Within r2SCAN+U, SrAgNiF6 (No. 14) is found to have a formation enthalpy of -2.56 eV/atom.
YbZr(PO4)2 (No. 5) was studied in r2SCAN, where its formation enthalpy equals -3.00 eV/atom.
Ag2MgF4 (I4/mmm) was studied in r2SCAN, where its shortest Mg–F distance equals 1.94 Å and its shortest Ag–F distance equals 2.29 Å.
Within r2SCAN, SrPd2Al9 (No. 191) is found to have an electric field gradient Vzz at Sr of -0.83 ×10²¹ V/m², an electric field gradient asymmetry η at the strontium nucleus of 0.00, a magnitude of e²qQ/h at the Sr site of 6.13 MHz, a highest Sr NQR frequency of 1.02 MHz, an electric field gradient Vzz at Pd of -3.38 ×10²¹ V/m² and an electric field gradient asymmetry η at the palladium nucleus of 0.00.
Within r2SCAN + spin-orbit coupling, Sr2AgN (R-3m) is found to have a valence-band spin-splitting energy of 0.00 meV, a spin-splitting parameter α of the valence band of 0.00 eV Å, a spin-orbit-induced spin splitting in the conduction band of 0.00 meV and a conduction-band spin-splitting coefficient α of 0.00 eV Å.
Tl2TaBr4Cl2 (No. 12) was studied in r2SCAN+rVV10, where its V/N equals 29.1 Å³/atom.
Mn2Au3Al3 (P63/mcm) was studied in r2SCAN, where its N_3d(EF) of Mn in states/(eV·Mn atom) equals 0.29, its N_5d(EF) of Au in states/(eV·Au atom) equals 0.051 and its N_3p(EF) of Al in states/(eV·Al atom) equals 0.29.
C49 HfSi2 (Cmcm) was studied in r2SCAN, where its average volume of hafnium atoms by Bader partitioning equals 13.4 Å³ and its average volume of silicon atoms by Bader partitioning equals 17.6 Å³.
CaTiN2 (No. 129) was studied in r2SCAN shifted to the HSE06 gap, where its long-wavelength refractive index equals 2.60, its optical dielectric constant equals 6.78, its refractive index at a wavelength of 589 nm equals 2.98, its long-wavelength birefringence equals 0.073, its birefringence (λ = 589 nm) equals 0.242 and its E_onset (direct absorption, α = 1/μm) equals 1.94 eV.
Within r2SCAN+rVV10 shifted to the HSE06 gap, K2CdZn2Te4 (No. 12) is found to have a theoretical energy difference ΔE (absorption onset minus band gap) of 0.91 eV, an E_onset (direct absorption, α = 10/μm) of 3.20 eV, a direct absorption coefficient at 589 nm of 0.30 per μm and a maximum theoretical PV efficiency for a 0.5-micrometer-thick absorber (direct absorption only) of 10.7 %.
Y2Si(PO4)2(P2O7) (No. 18) was studied in r2SCAN, where its oxygen 2p occupation number per atom equals 5.0 and its normalized first moment of the occupied O 2p projected density of states about the VBM equals -2.73 eV.
The 99Ru Mössbauer spectrum of Ti2Ru3Ga (P4/mmm) was studied in r2SCAN, where its site-averaged isomer shift δIS (rel. to Ru metal) equals -0.19 mm/s.
Within r2SCAN, V3WCr (No. 12) is found to have a ρ × λ (worst axis) of 9.05 ×10⁻¹⁶ Ω m².
Y3Co4Ge4 (No. 217) was studied in r2SCAN, where its average volume of yttrium atoms by Bader partitioning equals 16.1 Å³, its average volume of cobalt atoms by Bader partitioning equals 13.9 Å³ and its average volume of germanium atoms by Bader partitioning equals 21.3 Å³.
Within r2SCAN, Li3Ca2TaS6 (No. 12) is found to have a formation enthalpy of -1.71 eV/atom.
Within r2SCAN, Ba2GdCu5S6 (No. 12) is found to have an energy above the convex hull of 3 meV per atom, an E_coh per atom of 4.53 eV/atom and a theoretical density of 5.51 g cm⁻³.